Computed values

[BEEF-vdW] ZrS2Br2 [C2/m], biaxially strained by +2% in the (001) plane: calculated band-gap energy = 1.50 eV
[DFT (PBEsol)] Heusler ScPd2In: calculated band-gap energy = 0.00 eV
[HSE06 hybrid DFT] IrN2 [P21/c], +2.4% uniaxial strain along [010], other dimensions held: calculated band-gap energy = 1.21 eV
[revM11] BaCa2As2 [P-3m1]: calculated band-gap energy = 6.44 eV
[HSE06 hybrid DFT] Hf4CuZnN2 [P-6m2], constrained to the Hf4AuZnN2 lattice: calculated band-gap energy = 0.00 eV
[HSE06 hybrid DFT] CaPtAl2 [R3m], constrained to the BaPtAl2 lattice: calculated band-gap energy = 0.00 eV
[HISS] Zr2S3Te [P3m1], biaxially strained by -0.5% in the (0001) plane: calculated band-gap energy = 0.00 eV
[r2SCAN meta-GGA] CdZn3Se3Te [Pmm2], +2.4% strain applied along the [010] axis: calculated band-gap energy = 1.29 eV
[HSE12s+SOC] Co2SiGe2 [P-3m1], on the lattice of Co2GaGe2: calculated band-gap energy = 0.00 eV
[MS0] Be5Pt [F-43m], biaxially strained by -2.4% in the (001) plane (remark: doubtful: the gap is so narrow that the bands may be crossed or inverted): calculated band-gap energy = 0.02 eV
[HSE06 hybrid DFT] CuPbAsO4 [P-1], +1.5% equibiaxial strain in (001), other strain components zero: calculated band-gap energy = 3.26 eV
[B3PW91] baddeleyite titania, biaxially strained by -1.5% in the (001) plane: calculated band-gap energy = 4.03 eV [measured: unstrained TiO2 (phase not stated): band gap 3.2 eV (pure)]
[rMGGAC] SrSnV2O8 [P-3m1]: calculated band-gap energy = 3.97 eV
[B1WC] antiperovskite Ca3SnO [Pm-3m], +1.5% equibiaxial strain in (111), other strain components zero: calculated band-gap energy = 0.62 eV
[r2SCANh] SnSi2 [I41/amd], -2.25% biaxial strain in the (001) plane, other dimensions held (remark: doubtful): calculated band-gap energy = 0.70 eV
[HISS] Sr2Zn3Ge [R-3m]: calculated band-gap energy = 0.00 eV
[B1WC] Cs3AuO (cesium auride oxide) [Pm-3m] (remark: doubtful): calculated band-gap energy = 0.86 eV
[HSE06 hybrid DFT] w-boron nitride: calculated band-gap energy = 6.52 eV [measured: BN (hexagonal, P63/mmc): band gap 5.8 eV (direct)]
[HSEsol] Nb2VB4 [Immm]: calculated band-gap energy = 0.00 eV
[r2SCAN+SOC] Al3BN2Sb2 [P3m1]: calculated band-gap energy = 0.00 eV
[HSE06+D3(BJ)] Au2S2IBr [P1]: calculated band-gap energy = 0.87 eV
[r2SCAN meta-GGA] SrMg2PtIn [I4mm]: calculated band-gap energy = 0.00 eV
[HSE06 hybrid DFT] Mg2Cd2HgSe5 [Imm2]: calculated band-gap energy = 1.86 eV
[DD-RSH-CAM] SrMg2TeO6 [R-3], P = 2.5 GPa: calculated band-gap energy = 7.12 eV
[WC] TaW4Nb [Cmm2]: calculated band-gap energy = 0.00 eV
[r2SCAN meta-GGA] TaPd2P2 [P-3m1]: calculated band-gap energy = 0.00 eV
[DFT (PBEsol)] BaIrZnIn [R3m]: calculated band-gap energy = 0.00 eV
[HISS+SOC] W2Mo2Al3Pt [Cmm2], constrained to the W2Mo2Ir3Pt lattice: calculated band-gap energy = 0.00 eV
[HSE06 hybrid DFT] A7 antimony, biaxially strained by +3% in the (10-10) plane: calculated band-gap energy = 0.00 eV [measured: unstrained Sb (amorphous): band gap 0.1 eV]
[r2SCAN meta-GGA] Pb2CdSnS4 [R-3m]: calculated band-gap energy = 0.63 eV
[rVV10] Ge2As2Te5 [P-3m1], biaxially strained by -1.6% in the (10-10) plane (remark: doubtful: the gap is so narrow that the bands may be crossed or inverted): calculated band-gap energy = 0.10 eV
[DFT-LDA] Cu2InAlS4 [I-42m], -4.5% uniaxial strain along [001]: calculated band-gap energy = 0.35 eV